Simulation summary

Sb2SSeTe (C2/m)
functional: rVV10
arithmetic mean of the Voigt and Reuss shear moduli: 20.56 GPa
aggregate Young's modulus Y (VRH): 51.73 GPa
Poisson's ratio (Hill): 0.258

CGa$_3$N$_3$Si (Pm)
functional: GGA-PBEsol
arithmetic mean of the Voigt and Reuss shear moduli: 124.6 GPa
aggregate Young's modulus Y (VRH): 308.8 GPa
Poisson's ratio (Hill): 0.239
empirically estimated Vickers hardness: 18.82 GPa
longitudinal sound velocity v$_l$ (polycrystalline): 8.140 km s⁻¹
transverse acoustic velocity v$_T$ in polycrystalline form: 4.767 km s⁻¹

ytterbium niobate (I4$_1$/amd)
functional: GGA-PBEsol
arithmetic mean of the Voigt and Reuss shear moduli: 39.29 GPa
aggregate Young's modulus Y (VRH): 108.2 GPa
elastic stiffness coefficient c$_{11}$: 252.7 GPa
elastic stiffness coefficient c$_{12}$: 86.85 GPa
elastic stiffness coefficient c$_{13}$: 91.69 GPa
elastic stiffness coefficient c$_{33}$: 281.2 GPa

Mo$_6$TaTi$_2$ (C2/m)
functional: EAM (force field)
arithmetic mean of the Voigt and Reuss shear moduli: 93.15 GPa
aggregate Young's modulus Y (VRH): 243.2 GPa
Poisson's ratio (Hill): 0.306
longitudinal sound velocity v$_l$ (polycrystalline): 5.857 km s⁻¹
transverse acoustic velocity v$_T$ in polycrystalline form: 3.099 km s⁻¹
θ$_D$ from the mean sound velocity: 407.4 K

AlScTe$_3$ (R$\bar{3}$)
functional: r2SCAN meta-GGA
arithmetic mean of the Voigt and Reuss shear moduli: 22.81 GPa
aggregate Young's modulus Y (VRH): 57.57 GPa
elastic stiffness coefficient c$_{11}$: 75.09 GPa
elastic stiffness coefficient c$_{12}$: 24.11 GPa
elastic stiffness coefficient c$_{13}$: 22.51 GPa
elastic stiffness coefficient c$_{33}$: 74.32 GPa

Al$_2$CoNi$_2$Pt (P4mm)
functional: PET-OMat-S (machine-learned potential)
arithmetic mean of the Voigt and Reuss shear moduli: 52.11 GPa
aggregate Young's modulus Y (VRH): 142.0 GPa
elastic stiffness coefficient c$_{11}$: 213.1 GPa
elastic stiffness coefficient c$_{12}$: 134.3 GPa
elastic stiffness coefficient c$_{13}$: 167.5 GPa
elastic stiffness coefficient c$_{33}$: 180.3 GPa

Co$_3$Fe$_4$Pd (I4/mmm)
functional: PET-OMat-S (machine-learned potential)
arithmetic mean of the Voigt and Reuss shear moduli: 58.45 GPa
aggregate Young's modulus Y (VRH): 157.6 GPa
elastic stiffness coefficient c$_{11}$: 258.3 GPa
elastic stiffness coefficient c$_{12}$: 89.59 GPa
elastic stiffness coefficient c$_{13}$: 162.2 GPa
elastic stiffness coefficient c$_{33}$: 218.3 GPa

Cd$_2$Hg$_2$Se$_2$Te$_3$Zn (Cm)
functional: PET-OMAD-S (machine-learned potential)
arithmetic mean of the Voigt and Reuss shear moduli: 15.08 GPa
aggregate Young's modulus Y (VRH): 40.71 GPa
maximum phonon frequency at Γ (simulation cell): 198.8 1/cm
E$_{mix}$ (ref. Cd$_3$Hg$_2$Se$_2$Te$_3$ and Zn$_3$Hg$_2$Se$_2$Te$_3$, both Cm): 1.794 meV/atom
Poisson's ratio (Hill): 0.350
longitudinal sound velocity v$_l$ (polycrystalline): 3.123 km s⁻¹

AlAu$_2$Ti$_5$ (I4/mmm)
functional: EAM (force field)
arithmetic mean of the Voigt and Reuss shear moduli: 24.46 GPa
aggregate Young's modulus Y (VRH): 67.87 GPa
elastic stiffness coefficient c$_{11}$: 113.9 GPa
elastic stiffness coefficient c$_{12}$: 93.89 GPa
elastic stiffness coefficient c$_{13}$: 92.09 GPa
elastic stiffness coefficient c$_{33}$: 119.7 GPa

Cd$_2$GeP$_4$Pb (I$\bar{4}$)
functional: PET-MAD-S 1.6+D3(BJ) (machine-learned potential)
arithmetic mean of the Voigt and Reuss shear moduli: 28.63 GPa
aggregate Young's modulus Y (VRH): 75.09 GPa
maximum phonon frequency at Γ (simulation cell): 355.5 1/cm
E$_{mix}$ (ref. CdGeP$_2$ and CdPbP$_2$, both I$\bar{4}$2d): 4.743 meV/atom
Poisson's ratio (Hill): 0.311
longitudinal sound velocity v$_l$ (polycrystalline): 4.409 km s⁻¹

MoV (P4/nmm)
functional: MACE-MPA-0 (machine-learned potential)
arithmetic mean of the Voigt and Reuss shear moduli: 70.31 GPa
aggregate Young's modulus Y (VRH): 193.3 GPa
elastic stiffness coefficient c$_{11}$: 436.2 GPa
elastic stiffness coefficient c$_{12}$: 161.7 GPa
elastic stiffness coefficient c$_{13}$: 170.7 GPa
elastic stiffness coefficient c$_{33}$: 438.4 GPa

VPt2S4Te2 (C2/m)
functional: rVV10
arithmetic mean of the Voigt and Reuss shear moduli: 19.03 GPa
aggregate Young's modulus Y (VRH): 49.84 GPa
maximum local spin moment: 1.317 μ_B
Poisson's ratio (Hill): 0.309

Lu4HfN4 (I4/m)
functional: PET-OMat-S (machine-learned potential)
arithmetic mean of the Voigt and Reuss shear moduli: 108.1 GPa
aggregate Young's modulus Y (VRH): 260.0 GPa
elastic stiffness coefficient c$_{11}$: 291.7 GPa
elastic stiffness coefficient c$_{12}$: 61.76 GPa
elastic stiffness coefficient c$_{13}$: 84.34 GPa
elastic stiffness coefficient c$_{33}$: 267.5 GPa

AlNbTaW$_5$ (Pm)
functional: MACE-MPA-0 (machine-learned potential)
arithmetic mean of the Voigt and Reuss shear moduli: 93.45 GPa
aggregate Young's modulus Y (VRH): 252.1 GPa
maximum phonon frequency at Γ (simulation cell): 271.4 1/cm
E$_{mix}$ (ref. AlTa$_2$W$_5$ and AlNb$_2$W$_5$, both Pm): 1.697 meV/atom
Poisson's ratio (Hill): 0.349
longitudinal sound velocity v$_l$ (polycrystalline): 5.088 km s⁻¹

Hg$_2$MgSTe$_2$ (P1)
functional: GGA-PBEsol
arithmetic mean of the Voigt and Reuss shear moduli: 13.58 GPa
aggregate Young's modulus Y (VRH): 36.92 GPa
Poisson's ratio (Hill): 0.360
longitudinal sound velocity v$_l$ (polycrystalline): 3.097 km s⁻¹
transverse acoustic velocity v$_T$ in polycrystalline form: 1.450 km s⁻¹
θ$_D$ from the mean sound velocity: 155.5 K

AlPt$_2$Sc$_3$ (Immm)
functional: PET-OMat-S (machine-learned potential)
arithmetic mean of the Voigt and Reuss shear moduli: 42.20 GPa
aggregate Young's modulus Y (VRH): 111.8 GPa
Poisson's ratio (Hill): 0.325
longitudinal sound velocity v$_l$ (polycrystalline): 4.520 km s⁻¹
transverse acoustic velocity v$_T$ in polycrystalline form: 2.303 km s⁻¹
θ$_D$ from the mean sound velocity: 286.9 K